Calculated properties

Within r2SCAN meta-GGA, monoclinic Ba4Sr5Zn2 in P2/m is found to have a volume of 52.1 Å³/atom. Within HSE06 hybrid DFT, monoclinic Br8Ga2Pd in C2/m is found to have a theoretical band gap of 2.64 eV. Within r2SCAN meta-GGA, AuCu3-type Pd3Y is found to have a bulk modulus of 138 GPa. NiCu4Ga in C2/m was studied in r2SCAN meta-GGA, where its unscreened plasma energy of free electrons equals 6.46 eV, its least unscreened plasma energy over polarisations equals 6.07 eV, its lowest plasmon equals 11.96 eV, its plasmonic quality −ε1/ε2 at 633 nm equals 0.70, its sunlight absorbed by an opaque piece equals 28 % and its daylight through a 10 nm film equals 28 %. Within r2SCAN meta-GGA, hexagonal In4LaMg6 in P-6m2 is found to have an electrons per atom (filled shells, La 5d) of 2.2, a band centre from the Fermi level (filled shells, La 5d) of -1.94 eV, an electrons per atom (filled shells, La 4f) of 0.2, a band centre from the Fermi level (filled shells, La 4f) of -0.84 eV, an electrons per atom (filled shells, In 5s) of 1.5 and a band centre from the Fermi level (filled shells, In 5s) of -5.92 eV. Within r2SCAN meta-GGA, tetragonal AsNdORu in P4/nmm is found to have an interband ε2 (3 eV) of 10 and an interband ε2 (5 eV) of 5.6. Within r2SCAN meta-GGA, Ni3AgSb8 in R-3 is found to have an electrons per atom (filled shells, Ni 3d) of 8.9, a band centre from the Fermi level (filled shells, Ni 3d) of -2.39 eV, an electrons per atom (filled shells, Ag 4d) of 9.7, a band centre from the Fermi level (filled shells, Ag 4d) of -5.54 eV, an electrons per atom (filled shells, Sb 5s) of 1.8 and a band centre from the Fermi level (filled shells, Sb 5s) of -9.35 eV. orthorhombic Si3Ti2 in Fmmm was studied in r2SCAN meta-GGA, where its states at the Fermi level equals 0.21 per eV per atom. rhombohedral Ag2Ba2Mg15 in R-3m was studied in r2SCAN meta-GGA, where its absorption of a small sphere in water (400 to 700 nm) equals 15 μm²/μm³ and its absorption of a small sphere in water (700 to 1350 nm) equals 3.7 μm²/μm³. monoclinic KRbS2SiTe in C2/m was studied in r2SCAN+rVV10, where its electron density of states mass equals 1.2 m_e, its effective density of conduction states at 300 K equals 3.3e+19 per cm³, its distance to the next conduction band equals 0.75 eV, its hole mass equals 1.9 m_e, its hole density of states mass equals 3.9 m_e and its effective density of valence states at 300 K equals 2e+20 per cm³. Within r2SCAN+rVV10, C8H8AgF3N4O3S in P-1 is found to have a bulk modulus of 17 GPa. Within r2SCAN+rVV10, Mn3PtTe8 in R-3m is found to have a sizes of spin moments (with spin-orbit coupling, Mn) of 3.65 μB, a sizes of spin moments (with spin-orbit coupling, Te) of 0.15 μB and a net spin moment (with spin-orbit coupling) of 9.52 μB per formula unit.